Computed values

crystal & space group & case & method & remark & result \\
\hline
ZrNb3N4 & Pm-3m & - & PET-MAD-S 1.6 (machine-learned potential) & - & formation enthalpy -1.32 eV/atom \\
V3WNi3Si5 & R3m & - & DFT-PBEsol & - & volumetric mass density 6.468 g/cm3; mean nearest-neighbour distance 2.314 Å; unit cell dimension a 3.747 Å; lattice constant c 41.37 Å; ⟨d⟩ from the W site to its 8 NNs 2.590 Å \\
HfMoZr4N6 & Pm, monoclinic & uniaxial strain ε = +2.4% along [001] & rVV10 & - & theoretical bandgap energy 0.00 eV \\
C5H8Se3 & C2/c & - & rVV10 & without LO-TO splitting & highest Γ-point phonon frequency 3030 cm⁻¹ \\